First-principles data

CuAg3Cd2Sn2Se8 (C2) by PBEsol -> energy relative to the composition-weighted average of Cu2CdSnSe4 and Ag2CdSnSe4 in their I-42m forms 1.751 meV per atom